r2SCAN predicts that B diffusion along the Σ3(111)[1-10] symmetric tilt GB in fcc Ir (remark: this method missed its lab check) has a ΔE_seg (reference: most stable solute site in bulk Ir, negative = segregation favored) of 0.03 eV.
HSE06 gives O on C's site next to Sn on C's site in C (Fd-3m) (charge -1, spin 1/2, about C1 symmetry, nucleus: C with 1 O at 1.30 Å and 3 C at 1.50 to 1.55 Å, 3.06 Å from the atom with the most spin) a carbon-13 contact hyperfine coupling of 28.8 MHz, a dipolar part of the ¹³C hyperfine interaction, (A∥ − A_iso)/2 of 5.30 MHz, a net spin within the atom's Voronoi cell of 0.035 electrons, a spin-up minus spin-down s occupation in the atom's PAW sphere of 0.004 electrons and a p-projected spin magnetization within the atom's PAW sphere of 0.024 electrons.
transition-state theory on RPBE with r2SCAN+rVV10's prefactor gives an isolated Mo atom adsorbed at the B-type ledge of Ag(111) (triangular microfacet geometry) (remark: the same calculation in r2SCAN+rVV10 missed its lab check on barriers; the adatom is metastable, as it's lower once it enters or rearranges the surface) a ledge-diffusion hop rate per path along the step bottom at 25 °C of 9.8e+07 s⁻¹, a ledge-diffusion hop rate per path along the step bottom at 100 °C of 6.9e+08 s⁻¹, a ledge-diffusion hop rate per path along the step bottom at 250 °C of 6.4e+09 s⁻¹ and a ledge-diffusion hop rate per path along the step bottom at 400 °C of 2.2e+10 s⁻¹.
HSE06 gives the Zn-C pair (Zn_Al–C_Al) in corundum (alumina) (charge +3, spin 3/2, about C3 symmetry, nucleus: O with 4 Al at 1.87 to 2.00 Å, 2.28 Å from the atom with the most spin, mean of 3 alike) (remark: a state with opposed spins is lower; the ground state is unsure) an a_iso(¹⁷O) of -10.3 MHz, a ¹⁷O anisotropic HFCC A_aniso (A∥ = A_iso + 2A_aniso) of -9.22 MHz, an e²qQ/h for ¹⁷O of 3.26 MHz, an EFG asymmetry parameter η of 0.82, a net spin within the atom's Voronoi cell of 0.158 electrons and a spin-up minus spin-down s occupation in the atom's PAW sphere of 0.005 electrons.
r2SCAN molecular dynamics gives the recoil ejection of HfF2 from the surface of fluorinated monoclinic HfO2(-111), with 18.3 F per nm², then modified (O replaced by 2 F: 2.3 per nm²) (kick along the outward normal to the group HfF2 as a whole, which has 5 Hf-F bonds to the surface and whose Hf lies 1.52 Å below the highest atom, 1.31 nm² cell at 0 K, one trajectory after a recoil of 10.04 eV, the departing fragment being the kicked atoms with any ligands that hung on them, less any that have broken away) (remark: may be off, as the trajectory didn't conserve energy well) a Δz of the departing fragment at 20.04 fs of 0.58 angstrom, a Δz of the departing fragment at 38.04 fs of 1.05 angstrom, a Δz of the departing fragment at 59.04 fs of 1.50 angstrom, a Δz of the departing fragment at 89.04 fs of 2.00 angstrom, a Δz of the departing fragment at 130.93 fs of 2.53 angstrom and a Δz of the departing fragment at 177.77 fs of 3.01 angstrom.
rev-vdW-DF2 gives solid Co(C15H23Si2)2 (C15H23Si2 has SMILES C[Si](C)(C)c1cc([Si](C)(C)C)[c-]2ccccc12) (molecular crystal, space group P21/c, 4 formula units per primitive cell) a volumetric mass density of 1.229 g cm⁻³ and a lattice parameter along the unique axis of 21.286 angstrom.
r2SCAN on HSE06 geometries predicts that substitutional Ge on the P site in zinc-blende indium phosphide (charge 0, spin 1/2, about C1 symmetry, nucleus: In with 3 P at 2.54 to 2.57 Å and 1 Ge at 2.70 Å, 2.7 Å from the atom with the most spin) (remark: sensitive to the k-mesh; the isotropic part lacks core polarization; in a test radical the isotropic part was over 25% off the all-electron value) has a ¹¹⁵In isotropic hyperfine constant of 2.64 MHz and an axial component of the ¹¹⁵In hyperfine tensor, (A∥ − a_iso)/2 of 55.4 MHz.
r2SCAN predicts that interstitial oxygen near the interface between amorphous Al2O3 and the underlying amorphous SiO2 (3.4 Å into the amorphous Al2O3 from interface 1, bonded to 1 O + 1 Si at charge +1, bonded to 2 Si at charge -2, Fermi level at the VBM of amorphous Al2O3, against O2 molecules) (remark: one site in one model; its depth differs with its charge; not checked against measurements) has an E_f (q = +1) of 0.99 eV and an E_f (q = -1) of 2.73 eV.
PBEsol on r2SCAN+rVV10 geometries predicts that La_Al substitutional defect at the 180° DW on (10-10) in wz-AlN (the zigzag inversion boundary IDB*, charge 0, one defect per 185 Å² of wall) (remark: not checked against measurements) has a magnitude of the defect energy difference between the two domains of 0.000 eV.
LAK on r2SCAN geometries gives anatase TiO2 (I41/amd) with Ge on 6.25% of the Ti sites (1.8×10²¹ cm⁻³) (periodic array of neutral dopants, at the undoped r2SCAN lattice, no spin-orbit coupling) (remark: not checked against measurements) a number of free charge carriers in the host bands per impurity atom of 0.00.
HISS gives Al on N's site in wurtzite AlN (P63mc) (net spin 2 μB at charge 0 and 1 μB at charge -1) (remark: such values missed their lab check) an E_em^vert (e⁻ capture, initial q = 0) of 1.32 eV, a vertical excitation energy from the defect level to the CBM, initial charge state -1 of 2.77 eV, a vertical emission energy for radiative capture of a hole by the defect in charge state -1 of 3.85 eV and an optical ionization energy (vertical) for hole detrapping from charge 0 of 5.30 eV.
r2SCAN gives a Zn atom (bonded to 4 O; 3.70 Å from the defect) at interstitial H (charge +1; as a hydroxyl; nearest metals Zn at 2.3 Å, Zn at 2.3 Å, Zn at 2.6 Å, In at 2.6 Å and In at 2.8 Å) in amorphous indium zinc oxide with an atomic In:Zn ratio of 1:1 (remark: not checked against measurements; a learned potential made the glass; without the cell's charged background, about 0.2 eV higher per unit of positive charge; with the core hole its sign may differ) an initial-state Zn 1s core-level binding energy shift relative to the Zn average in the defect-free film of 0.27 eV and an initial-state ΔBE(Zn 1s) vs. the same atom without the defect of 0.18 eV.
HISS + transition-state theory with a kT/h prefactor predicts that V_O near the GeO2/Ge(001) interface (5.1 Å into the amorphous GeO2 from interface 2, total charge +1, reaction: among the atoms of Ge-H-Ge, a step that breaks Ge-H and forms O-H) (remark: one path at one site in one model; a more direct path may be much lower; not checked against measurements) has an order of magnitude, log10(k/s⁻¹), of the forward rate with zero-point vibrational energy correction at 125 °C of -22.7, an order of magnitude, log10(k/s⁻¹), of the forward rate with zero-point vibrational energy correction at 400 °C of -7.9, a log10(k_rev/s⁻¹) with zero-point energy correction at 125 °C of -16.5 and a log10(k_rev/s⁻¹) with zero-point energy correction at 400 °C of -4.2.
r2SCAN gives a Zn atom (bonded to 4 O; 3.68 Å from the defect) at interstitial H (charge -1; as H on metal; nearest metals In at 1.8 Å, In at 1.9 Å, In at 3.0 Å, In at 3.4 Å and Zn at 3.7 Å) in amorphous indium zinc oxide with an atomic In:Zn ratio of 2:1 (remark: such values missed their lab check; a learned potential made the glass; usually not the lowest form at this charge; includes a lasting rearrangement of the glass) a C_Q(⁶⁷Zn) of 32.2 MHz and an EFG asymmetry parameter η of 0.24.
PBEsol gives randomly placed In atoms on Ru sites in RuAl (Pm-3m) (2.8 per 100 lattice sites, or 6% of the Ru sites) a r.m.s. atomic displacement √⟨u²⟩ relative to the lattice sites of 0.11 angstrom and a maximum principal strain relative to the perfect crystal at equal volume, in any cell, ±2 percentage points of 0.3 %.
harmonic transition-state theory on rev-vdW-DF2 gives the reaction Rh(EtCp)(chd)* → Rh(EtCp)* + chd* on Rh(111) precovered with 7.6 O per nm² (1.57 nm² cell, chd: 1,3-cyclohexadiene) (remark: this method missed its lab check on clean surfaces' barriers; the layer has a lower arrangement that the search missed; counts from the reactant's rearranged layer; the top may be too high, as its layer is in a higher form than the reactant's; the search may have missed a lower arrangement of the layer; any barrier to entering the layer is left out; DFT didn't follow the whole path; may be too fast, as any rise to the separated fragments isn't counted) a log10 of the reactive uptake coefficient at 300 °C, excluding site blocking by the layer of -3.0.